## CoNiAl2 [P4/mmm]
EAM (force field) results
volume: 13.2 Å³ per atom

## MoSeTe, two-dimensional (2D) nanosheet
PBEsol results
remark: doubtful
electron affinity: 3.45 eV

## SnGe7Si4 [P3m1], +1% biaxial strain in the (0001) plane
LDA results
volume: 22.2 Å³ per atom

## TmZrSb [I4/mmm], +2.4% uniaxial strain along [110]
PET-OMat-S (machine-learned potential) results
energy relative to the unstrained cell: 5.024 meV/atom
uniaxial stress, positive in tension: 2.642 GPa

## Mo2SSe3 [P-6m2], +1.5% biaxial strain in the (0001) plane, other dimensions held
PET-MAD-S 1.6+D3(BJ) (machine-learned potential) results
energy relative to the unstrained cell: 5.424 meV/atom
mean in-plane stress, positive in tension: 2.824 GPa

## Mg3Y2Bi4 [P-43m]
r2SCAN results
hole mass (harmonic mean over directions): 0.347 m_e

## Zn6STe5 [P-4m2]
r2SCAN results
lattice constant a: 4.247 Å
lattice constant c: 17.89 Å
density: 5.468 g/cm³
mean distance to the nearest neighbour: 2.580 Å

## HfTiSi2 [Pmn2_1], -1% uniaxial strain along [100]
PBEsol results
volume: 15.5 Å³ per atom

## K2NiP2O7 [P2_12_12]
PBE+U results
largest spin moment on one atom: 1.810 μB

## In2GaAs3 [I-4m2], +1.5% biaxial strain in the (001) plane
PBE+D3 results
energy relative to the unstrained cell: 2.903 meV/atom
mean in-plane stress, positive in tension: 1.103 GPa

## LaPt2GeSn [Pmm2]
PBEsol results
energy of formation: -0.93 eV per atom

## B1 lithium chloride
r2SCAN results
calculated band gap: 7.44 eV
experiment: band gap = 9.5 eV (NaCl structure, approximate value)

## delta-tungsten mononitride
LDA results
lowest optical phonon at the zone centre (negative if imaginary): 502.9 cm⁻¹

## LiAgCl2 [R-3m]
r2SCAN+D3(BJ) results
mean electron mass: 0.42 electron masses

## NbSi7C8 [P3m1], +3% biaxial strain in the (0001) plane, other dimensions held
PET-MAD-S 1.6 (machine-learned potential) results
energy relative to the unstrained cell: 31.28 meV/atom
mean in-plane stress, positive in tension: 14.50 GPa

## TaWCrC [P-3m1], -1.2% uniaxial strain along [0001]
PBEsol results
calculated band gap: 0.00 eV

## MoReS4 [P-6m2], on the lattice of MoReSe4
rev-vdW-DF2 results
density of states within about 0.2 eV of the Fermi level: 0.474 states/eV per atom

## PtNiTe2 [P-3m1], -1.5% uniaxial strain along [1-100]
PET-OMat-S (machine-learned potential) results
energy relative to the unstrained cell: 1.016 meV/atom
uniaxial stress, positive in tension: -1.101 GPa

## Sc2TaBiN4 [P-6m2]
WC results
density of states within about 0.2 eV of the Fermi level: 0.274 states/eV per atom

## Ni3GeO4 [Cm], +2% uniaxial strain along [001], other dimensions held
rev-vdW-DF2 results
mean distance to the nearest neighbour: 1.996 Å
shortest distance from O to its first shell of neighbours: 1.966 Å
longest distance from O to its first shell of neighbours: 2.341 Å

## RbK2Cr8O17 [Cm]
PBE+U results
volume: 12.8 Å³ per atom

## BaSrHf2O6 [Pmm2]
HSE06@PBE results
calculated band gap: 5.38 eV

## Pb2HfTiO6 [P4/mmm]
SevenNet-0 (machine-learned potential) results
remark: without LO-TO splitting
top optical phonon: 715 cm⁻¹

## CaAgCoAs2 [I-4m2], -1% biaxial strain in the (001) plane
SevenNet-l3i5 (machine-learned potential) results
energy relative to the unstrained cell: 0.931 meV/atom
mean in-plane stress, positive in tension: -0.794 GPa

## alpha-cristobalite silica [P4_12_12]
PBE results
remark: doubtful: it includes the strain energy of another functional's geometry
energy relative to the Cmce structure: -8.09 meV/atom

## stannite Cu2CdGeSe4 [I-42m], +0.75% biaxial strain in the (110) plane
r2SCAN results
energy relative to the unstrained cell: 0.806 meV/atom
mean in-plane stress, positive in tension: 0.814 GPa

## TiTaVSi6 [P2], +2% biaxial strain in the (100) plane
optB86b-vdW results
calculated band gap: 0.00 eV

## Cu2GaScO4 [P-3m1]
MACE-MPA-0 (machine-learned potential) results
lowest optical phonon at the zone centre (negative if imaginary): 51.18 cm⁻¹

## VNb2CN2 [Immm]
PBEsol results
remark: doubtful
density of states within about 0.2 eV of the Fermi level: 0.582 states/eV per atom

## Cr3Si-type Nb3Sb
optB88-vdW results
density of states within about 0.2 eV of the Fermi level: 0.643 states/eV per atom

## La2AuCuSe4 [Pma2], -3.6% biaxial strain in the (001) plane, other dimensions held
PBEsol results
calculated band gap: 1.02 eV

## CdZn3O4 [P4mm]
PBE+D3(BJ) results
density of states within about 0.2 eV of the Fermi level: 0.070 states/eV per atom